First-principles data

[r²SCAN+U] LaMn2O12Sr3Ti2 in R-3m: bulk over shear modulus = 1.60, longitudinal sound speed = 7.70 km/s, transverse sound speed = 4.49 km/s, mean sound speed = 4.98 km/s, Debye temperature = 653 K, minimum lattice thermal conductivity = 1.8 W/(m K)